Calculated properties

ZrCoNiZn (F-43m) | DFT-r2SCAN | elastic shear modulus 63.9 GPa | modulus of elasticity 168 GPa | Poisson's coefficient ν 0.31 | mass per unit volume 8.18 g cm⁻³ | K 151 GPa | universal elastic anisotropy index 0.38